Computed values

clean TiN(100) surface, reaction Ru(chd)(CO)3 → Ru(chd)(CO)2* + CO* (Ru(chd)(CO)3 = tricarbonyl(1,3-cyclohexadiene)ruthenium), 1.16 nm² cell; r²SCAN+rVV10; Ru-C distance at the transition state (a bond that the reaction breaks): 2.26 Å; lower bound on the transition state's imaginary frequency: 151 cm-1